Computed values

| Crystal | Functional | r(Zr-O), leaving ligand, reactant geometry [Å] | Overall Wiberg-Mayer bond order between the leaving ligand and the rest of the complex | Relaxed bond force constant k_relaxed for the bond that dissociates [N/m] | q_Bader(leaving ligand) in the reactant [e] | Electronic dissociation energy to frozen fragments [kJ/mol] |
|---|---|---|---|---|---|---|
| gas-phase reaction Zr(OMe)3(OtBu) → Zr(OMe)3 + OtBu | PBE0-D3(BJ) | 1.923 | 0.96 | 374 | -0.66 | 504 |